Calculated properties

Formula  System  Functional  Remark  Infrared intensity (per cell, summed over both in-plane directions) [km/mol]
NH$_2$/H-terminated Si(100)-(2×1) (one of each per dimer, all NH$_2$ on the same side of the dimer row)  band of the wag of NH2 bonded to Si (mixed with the Si-N stretch of NH2 bonded to Si; 4 modes per cell), A$_{cell}$ = 1.2 nm²  DFT-PBEsol  not checked against measurements; rough, from few k-points  910